First-principles data

anatase-phase TiO$_2$ in which 1 Gd and 1 Ta replace Ti atoms in a cell of 16 formula units, fully optimized lattice, most stable atomic arrangement found
functional: HSE06 on r2SCAN+rVV10 geometries
remark: the same calculation in r2SCAN+rVV10 missed its lab check; the rutile cell can't hold a distortion that may lower it; the frozen 4f shell biases this method; these methods wrongly put other TiO2 phases below rutile
energy relative to the rutile phase: -85.7 meV per formula unit